First-principles data

| crystal | space group | case | theory | remark | surface energy σ [J/m²] |
|---|---|---|---|---|---|
| CaMg4SnBi2 | Amm2 | (104) surface | r²SCAN | - | 0.44 |
| (001) monoclinic phosphorus oxynitride surface | Cc | - | r²SCAN | - | 1.44 |
| (01-18) rhombohedral ZnBeTe2 surface | R3m | - | r2SCAN+rVV10 | - | 0.48 |
| (13-2) monoclinic AgGeSbSe3 surface | Cc | - | r²SCAN | perhaps lowered by a distortion | 0.27 |
| (112) chalcopyrite MgGeSb2 surface | - | - | r²SCAN | - | 0.49 |
| (001) monoclinic Cu2HgGeTeS3 surface | Cm | - | r2SCAN+rVV10 | may be polar | 0.79 |
| (3-2-12) rhombohedral BaSr3In6Ga2Ge15 surface | R3 | - | r²SCAN | perhaps lowered by a distortion | 0.70 |
| (510) orthorhombic Al5AsP4 surface | Cmc21 | - | r2SCAN+rVV10 | - | 1.01 |